DFT results

Task: estimate the PBEsol result for the Y-Pd-Cu-Zn compound Y4PdCu2Zn (No. 166) (remark: without LO-TO splitting).
Answer: top zone-centre optical mode 167 1/cm

Task: estimate the r2SCAN result for Pd3NiS4 (P42/m).
Answer: unit-cell parameter a 6.398 Å and c-axis length 6.544 Å

Q: What does r2SCAN give for BeHgS2 (Pmn21)?
A: The ΔE_f is -0.68 eV per atom.

Task: estimate the r2SCAN result for Pd_Au^{0} (site 2 of 5) in V-Pd-Au compound VPd3Au12 (No. 123) (32-atom cell) (remark: doubtful: the average over energy may be far from the value at the Fermi level itself, and can even change the other way).
Answer: average DOS within approximately ±0.4 eV of the Fermi level 0.455 states/eV per atom

Task: estimate the PBEsol result for the (110) face of V3S4 (vanadium sulfide) (No. 12) (12.2 Å film) (remark: not the ground state).
Answer: mean nearest-neighbour (NN) spacing 2.275 Å, slab thickness between the outermost nuclei 11.59 Å and smallest interatomic separation 2.205 Å

Task: estimate the HSE06 result for Cd_In in Pd-In-Bi compound Pd8In2Bi (No. 65) (1 in 6).
Answer: average DOS within approximately ±0.4 eV of the Fermi level 0.245 states/eV per atom

Q: What does r2SCAN give for the (10-10) face of Au-Cu compound Au7Cu2 (No. 189) (13.3 Å film)?
A: The average DOS within approximately ±0.2 eV of the Fermi level is 0.259 states/eV per atom.

Q: What does LDA give for the (100) face of rutile GeO2 (8.9 Å film)?
A: The electron affinity (EA) is 6.46 eV.